Computed values

orthorhombic Ba₄Si₃O₁₀ (Cmce) was studied in r2SCANh, where its magnetization M equals 0.00 μB per atom.
Within r²SCAN, orthorhombic Ti₃Be₂Si₃ (titanium beryllium silicide) (Cmcm) is found to have a magnetization M of 0.00 μB per atom.
monoclinic NiAlW₂O₈ (nickel aluminum tungsten oxide) (P2) was studied in r2SCAN+U, where its magnetization M equals 0.08 μB per atom.
monoclinic RbMnF₄·H₂O (C2/c) was studied in r2SCAN+U, where its magnetization M equals 0.00 μB per atom.
Within r2SCAN+rVV10, cubic cesium hexachlorogermanate (Fm-3m) is found to have a magnetization M of 0.00 μB per atom.
cubic Ti₆AuSb (titanium gold antimonide) (Pm-3) was studied in r²SCAN (remark: the magnetic order is undecided), where its magnetization M equals 0.00 μB per atom.
C15 GdNi₂ was studied in r²SCAN, where its magnetization M equals 2.35 μB per atom. In experiments on it, the saturation moment per atom is 2.37 μB (cubic, low temperature, magnetization).
Within r²SCAN, orthorhombic intermetallic YCoAl₂ (Cmcm) is found to have a magnetization M of 0.00 μB per atom.
Within r²SCAN, brownmillerite-type dicalcium aluminate is found to have a magnetization M of 0.00 μB per atom.
cubic potassium antimonide (Fm-3m) was studied in r2SCAN+rVV10, where its magnetization M equals 0.00 μB per atom.
Within r2SCAN+rVV10, Ruddlesden-Popper Ba₃Zr₂S₇ (I4/mmm) is found to have a magnetization M of 0.00 μB per atom.
Within r²SCAN, trigonal intermetallic Nb₃Fe₅Co₃Al (P3m1) is found to have a magnetization M of 1.16 μB per atom.
cubic Tb₃Se₄ (terbium selenide) (I-43d) was studied in r²SCAN (remark: 4f moments left out), where its magnetization M equals 0.00 μB per atom.
Within r2SCAN+rVV10, tetragonal ordered AlSb₀.₅P₀.₅ (I-42d) is found to have a magnetization M of 0.00 μB per atom.
orthorhombic Ca₂Co₂Rh₃B₄ (calcium cobalt rhodium boride) (Fmmm) was studied in r²SCAN, where its magnetization M equals 0.00 μB per atom.
tetragonal AgZn₂AlS₄ (silver zinc aluminum sulfide) (I-42m) was studied in r²SCAN, where its magnetization M equals 0.00 μB per atom.